CH₃OH* → CH₃O* + H* on Mo(110) precovered with 7.1 F/nm² (1.12 nm² cell) was studied in harmonic transition-state theory on rev-vdW-DF2 (remark: this method missed its lab check on clean surfaces' barriers; the barrier may be too high, as the path starts above the reactants' lowest state; the layer rearranges into a higher form than its reference, and a lower one may exist; any barrier to entering the layer is left out), where its log10 of the reactive sticking coefficient at 300 °C, neglecting site blocking by the layer equals -0.3.
Within harmonic transition-state theory on RPBE//rev-vdW-DF2, the reaction Ru(C2H5)Cp(CO)2* → Ru(cyclo[CCHCHCHCH])(C2H5)(CO)2* + H* on Ru(0001) precovered with 3.8 NH per nm² (1.59 nm² cell) (remark: the barrier may be too high, as the path starts above the reactants' lowest state; may be too fast, as any rise to the separated fragments isn't counted) is found to have a log10 of the reactive sticking coefficient at 300 °C, neglecting site blocking by the layer of -13.4.
Within harmonic transition-state theory on optB88-vdW//rev-vdW-DF2, the reaction Rh(cod)(Cp)* → Rh(cyclo[CCHCHCHCH])(cod)* + H* on Rh(111) precovered with 5.1 O per nm² (1.57 nm² cell, cod: 1,5-cyclooctadiene) (remark: the same calculation in rev-vdW-DF2 missed its lab check on clean surfaces' barriers; the barrier may be too high, as the path starts above the reactants' lowest state; any barrier to entering the layer is left out; may be too fast, as any rise to the separated fragments isn't counted) is found to have a log10 of the reactive sticking coefficient at 300 °C, neglecting site blocking by the layer of 0.0.